Calculated properties

Crystal & Case & Method & Remark & Result \\
\hline
hydroxylated α-Al2O3(0001) (15.3 bridging OH/nm²) & Al atom (in CH3Al; bonded to C, and to 3 O of the surface) of the adsorbed product of the step O-H* + O-AlMe2* → (O)2AlMe* + CH4 (earlier: AlMe3 monomer binds at O-H and loses Me as CH4), coverage 0.73 per nm² & r2SCAN ΔSCF on r2SCAN+rVV10 geometries & its lab check passed, but had no case like this; the product may have lower forms & XPS chemical shift of Al 2p3/2 from the substrate component -0.27 eV; initial-state Al 2p3/2 chemical shift referenced to the substrate signal -0.61 eV \\
Si3N4(0001) (β phase, OH: 6.0 nm⁻², NH: 6.0 nm⁻²) & Al atom (bonded to 2 C and Cl, and to O of the surface) of intact adsorbed AlMe2Cl, coverage 0.67 per nm² & PBEsol ΔSCF on r2SCAN+rVV10 geometries & not checked against measurements; the surface is metastable, as it has a lower form; a bond of the surface opens & ΔEB(Al 2p3/2) relative to gaseous Me2AlCl (reference Al bound to 2 C and Cl) -2.43 eV \\
bare AlN(10-10) & surface Al atom (bonded to 3 N, and to O of the adsorbate; level with the adsorbate-free surface's top heavy atom) beside reacted AlMe2(OiPr) (split into C4H10AlO (on Al and N) and CH3 (on Al)), coverage 0.59 per nm² & HSE06 ΔSCF on r2SCAN+rVV10 geometries & its lab check passed, but had no case like this; other products may be lower & XPS chemical shift of Al 2p3/2 from the substrate component 0.45 eV \\